formula; symmetry; case; functional; remark; result
V5Mg; Cmmm, #65; -; DFT (PBEsol); without LO-TO splitting; highest Γ-point phonon frequency 379 cm^-1
Hg2CdTe3; Imm2, #44; lattice parameters set to Hg2ZnTe3 values; hybrid DFT (HSE06); -; calculated direct band gap 0.629 eV
CuC2N3; Cmcm; -2% biaxial strain in the (001) plane; rVV10; -; lowest optical phonon frequency at Γ (imaginary shown as negative) 10.31 cm^-1
SrCu2O3; Cmmm; -; BLYP; -; lowest optical phonon frequency at Γ (imaginary shown as negative) 40.86 cm^-1
HfSnPt2Se8; P2/m, #10; +1.2% [100] uniaxial strain; vdW-DF-cx; -; mean atomic volume 23.6 Å³ per atom
LaCuAs; P-6m2, #187; -; DFT-LDA; -; formation energy -0.94 eV atom⁻¹
Zn2Hg4Se3S3; P1, #1; -; DFT (r2SCAN); without LO-TO splitting; highest Γ-point phonon frequency 304 cm^-1
B8P5Sb3; Pm, #6; -; r²SCAN+SOC; -; calculated direct band gap 0.348 eV